First-principles data

Task: estimate the r2SCAN result for BaPt2Ge2 in C2/c.
Answer: n(Ba 5p) per atom summed over filled states 6.0, barycentre of the filled part of the Ba 5p band referenced to the Fermi energy -13.94 eV, n(Pt 5d) per atom summed over filled states 9.0, barycentre of the filled part of the Pt 5d band referenced to the Fermi energy -3.86 eV, n(Ge 4s) per atom summed over filled states 1.5 and barycentre of the filled part of the Ge 4s band referenced to the Fermi energy -9.14 eV